First-principles data

NbAlCo$_{2}$ (I$\bar{4}$m2, tetragonal) / RPA@PBEsol (remark: doubtful: it includes the strain energy of another functional's geometry) / energy of mixing from NbAl3 and NbCo3 in the I4/mmm structure 21.44 meV/atom